| Compound | Method | Remark | Result |
|---|---|---|---|
| lone F ad-atom on Pt(111) | transition-state theory on PBEsol with r2SCAN+rVV10's prefactor | the same calculation in r2SCAN+rVV10 missed its lab check on barriers | Γ_hop per path in the easiest direction at 25 °C 1.9e+09 s⁻¹; Γ_hop per path in the easiest direction at 100 °C 8.2e+09 s⁻¹; Γ_hop per path in the easiest direction at 250 °C 4.5e+10 s⁻¹; Γ_hop per path in the easiest direction at 400 °C 1.2e+11 s⁻¹ |
| isolated S atom on the clean (10-10) surface of wurtzite-phase ZnO | transition-state theory on PBEsol with r2SCAN+rVV10's prefactor | the same calculation in r2SCAN+rVV10 missed its lab check on barriers; assumes that the spin changes freely along the path | Γ_hop per path in the easiest direction at 25 °C 1.9e-10 s⁻¹; Γ_hop per path in the easiest direction at 100 °C 7.7e-06 s⁻¹; Γ_hop per path in the easiest direction at 250 °C 1.4 s⁻¹; Γ_hop per path in the easiest direction at 400 °C 1100 s⁻¹ |
| single Na atom adsorbed on monolayer 1T-SnS2 | transition-state theory on rev-vdW-DF2 with r2SCAN+rVV10's prefactor | the same calculation in r2SCAN+rVV10 missed its lab check on barriers | Γ_hop per path in the easiest direction at 25 °C 3.4e+10 s⁻¹; Γ_hop per path in the easiest direction at 100 °C 8.1e+10 s⁻¹ |
| lone Mn ad-atom on Ir(110) | transition-state theory on PBEsol | the same calculation in r2SCAN+rVV10 missed its lab check on barriers | Γ_hop per path in the easiest direction at 25 °C 2700 s⁻¹; Γ_hop per path in the easiest direction at 100 °C 170000 s⁻¹; Γ_hop per path in the easiest direction at 250 °C 2e+07 s⁻¹; Γ_hop per path in the easiest direction at 400 °C 2.8e+08 s⁻¹ |
| a single W adatom on bare WC(0001), ending in W | transition-state theory on r2SCAN+rVV10 | this method missed its lab check on barriers | Γ_hop per path in the easiest direction at 25 °C 8400 s⁻¹; Γ_hop per path in the easiest direction at 100 °C 400000 s⁻¹; Γ_hop per path in the easiest direction at 250 °C 3.3e+07 s⁻¹; Γ_hop per path in the easiest direction at 400 °C 3.8e+08 s⁻¹ |
| lone gallium adatom on monolayer MoSe2 | transition-state theory on rev-vdW-DF2 with r2SCAN+rVV10's prefactor | the same calculation in r2SCAN+rVV10 missed its lab check on barriers; only a scale, as the barrier is under 3 kT | Γ_hop per path in the easiest direction at 250 °C 2.1e+11 s⁻¹; Γ_hop per path in the easiest direction at 400 °C 4.1e+11 s⁻¹ |
| lone Sb ad-atom on Ta(110) | transition-state theory on RPBE with r2SCAN+rVV10's prefactor | the same calculation in r2SCAN+rVV10 missed its lab check on barriers | Γ_hop per path in the easiest direction at 25 °C 84000 s⁻¹; Γ_hop per path in the easiest direction at 100 °C 2.5e+06 s⁻¹; Γ_hop per path in the easiest direction at 250 °C 1.2e+08 s⁻¹; Γ_hop per path in the easiest direction at 400 °C 1e+09 s⁻¹ |
| a single Au adatom on monolayer WSe2 under 3% of biaxial tension | transition-state theory on PBEsol with r2SCAN+rVV10's prefactor | the same calculation in r2SCAN+rVV10 missed its lab check on barriers; only a scale, as the barrier is under 3 kT | Γ_hop per path in the easiest direction at 250 °C 4.2e+10 s⁻¹; Γ_hop per path in the easiest direction at 400 °C 7e+10 s⁻¹ |
| isolated Ta adatom on Au(111) under 1.5% biaxial tensile strain | transition-state theory on r2SCAN+rVV10 | not checked against measurements; the adatom is metastable, as it's lower once it enters or rearranges the surface; the prefactor is assumed, and may be tenfold off; only a scale, as the barrier is under 3 kT | Γ_hop per path in the easiest direction at 400 °C 1.2e+12 s⁻¹ |
| one gallium atom adsorbed on the bare (0001) face of β-phase Si3N4 | transition-state theory on PBEsol | the same calculation in r2SCAN+rVV10 missed its lab check on barriers; the search for paths was incomplete; a lower site may have been missed; the adatom is metastable, as it's lower once it enters or rearranges the surface; the surface is metastable, as it has a lower form; the prefactor is assumed, and may be tenfold off | Γ_hop per path in the easiest direction at 25 °C 9300 s⁻¹; Γ_hop per path in the easiest direction at 100 °C 690000 s⁻¹; Γ_hop per path in the easiest direction at 250 °C 1e+08 s⁻¹; Γ_hop per path in the easiest direction at 400 °C 1.7e+09 s⁻¹ |
| single Cr atom adsorbed on monolayer 1T-HfS2 | transition-state theory on HSE06//r2SCAN+rVV10 with r2SCAN+rVV10's prefactor | the same calculation in r2SCAN+rVV10 missed its lab check on barriers; the program warned about an electronic state; may depend on the cell and k-mesh | Γ_hop per path in the easiest direction at 25 °C 1.9e+06 s⁻¹; Γ_hop per path in the easiest direction at 100 °C 3.6e+07 s⁻¹; Γ_hop per path in the easiest direction at 250 °C 1.1e+09 s⁻¹; Γ_hop per path in the easiest direction at 400 °C 6.9e+09 s⁻¹ |
| isolated Mn adatom on monolayer-H-covered diamond(111), one H bonded to each top C atom | transition-state theory on rev-vdW-DF2 | the same calculation in r2SCAN+rVV10 missed its lab check on barriers; the prefactor is assumed, and may be tenfold off; only a scale, as the barrier is under 3 kT | Γ_hop per path in the easiest direction at 25 °C 6.2e+12 s⁻¹; Γ_hop per path in the easiest direction at 100 °C 7.8e+12 s⁻¹; Γ_hop per path in the easiest direction at 250 °C 1.1e+13 s⁻¹; Γ_hop per path in the easiest direction at 400 °C 1.4e+13 s⁻¹ |